Computed values

We ran harmonic transition-state theory on optB88-vdW//rev-vdW-DF2 on decomposition of surface-bound Ru(cyclo-CH2CHCHCHCHCH)(C6H6) to adsorbed Ru(C6H6) and adsorbed cyclo-CH2CHCHCHCHCH on ruthenium (10-15) (remark: the same calculation in rev-vdW-DF2 missed its lab check on barriers) and found that its log10(k_1/s⁻¹), forward step, T = 200 °C is 8.7, its log10(k_1/s⁻¹), forward step, T = 300 °C is 9.5, its log10(k_1/s⁻¹), forward step, T = 400 °C is 10.1 and its log10 of the reverse rate constant in s⁻¹ at 300 °C, per site at unit coverages is 4.1.